Simulation summary

At the B3LYP level, Ca3YAlTi3O12 (Pc) shows a volume of 11.1 Å³ per atom.

At the DFT (r2SCAN) level, SrGa2GeN4 (P21) shows a volume of 13.1 Å³ per atom.